{"formula": "4H-SiC covered by a-Al2Zr2O7", "xc": "dielectric-dependent PBE0", "remark": "a learned potential made the glass", "computed insulator gap [eV]": 6.33}
{"formula": "GaN covered by a-Al0.5Ti0.5O1.07N0.46", "xc": "dielectric-dependent PBE0", "remark": "a learned potential made the glass", "computed insulator gap [eV]": 4.10}
{"formula": "amorphous Be2La2O5 on GaN", "xc": "dielectric-dependent PBE0", "remark": "a learned potential made the glass", "computed insulator gap [eV]": 5.90}
{"formula": "4H-SiC covered by a-BYO3", "xc": "dielectric-dependent PBE0", "remark": "a learned potential made the glass", "computed insulator gap [eV]": 7.20}